First-principles data

Within r²SCAN+rVV10//rev-vdW-DF2, the reaction SiH2* → SiH* + H* on Rh(111) (remark: the same calculation in rev-vdW-DF2 missed its lab check; a bond is so stretched that an adsorbate may be little more than its pieces; the slab's lower magnetic state isn't used; further bonds break past the saddle) is found to have a transition-state energy relative to the adsorbed reactant of 0.00 eV.

[Hg(C2H5NO2)(OH)]⁺ in aqueous solution (distorted T-shaped, singlet, ligand bound by 1 amine N and 1 carboxyl O, protonated at carboxyl O; ligand, in any protonation state: glycinate) was studied in ωB97M-V/SMD//B3LYP-D4 with no outer waters, where its Hg–N(amino) WBI equals 0.38 and its WBO(Hg–OH) equals 0.49.